DFT results

According to HSE06 hybrid DFT, CoPdSn4 [P4/mmm] (remark: without LO-TO splitting) has an ω_max(Γ) of 192 cm⁻¹. At the DFT-LDA level, InCu6Cd [P-6m2, hexagonal] shows a formation energy of 0.04 eV per atom. As measured, unstrained ZrSiO4 (zircon, I41/amd) has a thermal conductivity of 5.1 W/(m K) (298 K), a thermal conductivity of 4.01 W/(m K) (single crystal, in the basal plane, 318.7 K, natural crystal with some impurity) and a thermal conductivity of 4.8 W/(m K) (along c, 298 K). According to GGA-PBEsol, ZrSiO4 [I41/amd] (+1% biaxial strain in the (110) plane) has a lowest Γ-point phonon frequency excluding acoustic modes (imaginary reported as negative) of 132.3 cm⁻¹, a mean phonon thermal conductivity κph at a temperature of 300 K of 18.99 W m-1 K-1, a lattice contribution to the thermal conductivity normal to the c axis at 300 K of 18.23 W m-1 K-1, a κph ∥ c at 300 K of 20.52 W m-1 K-1 and an average lattice thermal conductivity of the isotopically pure crystal at 300 K of 19.31 W m-1 K-1. At the LDA (VWN) level, Ti2CuRu [Fm-3m, cubic] shows a calculated band gap Eg of 0.00 eV. At the r2SCAN meta-GGA level, Pt2GeSi [Pmn21, orthorhombic] shows a formation energy of -0.58 eV per atom. According to BLYP, Fe3Ni [Pmmm, orthorhombic] (remark: doubtful: it includes the strain energy of another functional's geometry) has a formation energy of 0.07 eV per atom. At the HSE06 hybrid DFT level, Sc2Ti4O11 [C2/m] shows a cell parameter a of 14.96 Å, a length of lattice vector b of 3.548 Å, a length of lattice vector c of 9.681 Å, a mass per unit volume of 3.817 g/cm3, a ⟨dNN⟩ of 1.865 Å and an interaxial angle β in the conventional cell of 129.3 deg. According to GGA-PBEsol, Ca2Zn2SiAl [P-6m2] has a resistivity–mean free path product in the basal plane of 17.54 10⁻¹⁶ Ω m², a ρλ along the c-axis of 12.01 10⁻¹⁶ Ω m², an isotropic Poisson ratio (VRH) of 0.203, a polycrystalline longitudinal sound velocity of 5.357 km/s, a transverse acoustic velocity vT in polycrystalline form of 3.270 km/s and a Debye temperature from elastic constants of 391.3 K. According to DFT-LDA, GaMnV [I4mm, tetragonal] (-1.5% uniaxial strain along [001]) has a lowest Γ-point phonon frequency excluding acoustic modes (imaginary reported as negative) of 196.1 cm⁻¹. According to HSE06+D3(BJ), AuZrCl6 [P-1, triclinic] has a V/N of 24.6 A^3/atom. According to GGA-PBEsol, CaB2HfO6 [R-3c, rhombohedral] (-3.6% biaxial strain in the (0001) plane, other dimensions held) (remark: without LO-TO splitting) has an ω_max(Γ) of 1301 cm⁻¹. According to PET-OMAD-S (machine-learned potential), SnZn2Zr3 [P4/mmm, tetragonal] has a maximum zone-centre vibrational frequency of the computational cell of 230.1 cm⁻¹.